DFT results

Calculations on a V_Ru (q = 0) center (next to 3 Pt and 9 Ru) in PtRu₅ [P6̄2m, #189] (in the ruthenium-rich limit, using a cell of 36 atoms) with r²SCAN yield an energy of formation of 2.37 eV.

Calculations on a neutral Na-on-K antisite (next to 4 As, 4 K and 3 Na) in RbK3Na2As2 [P3m1] (32-atom cell, from the pure elements) with r2SCAN+rVV10 yield an energy of formation of 0.13 eV.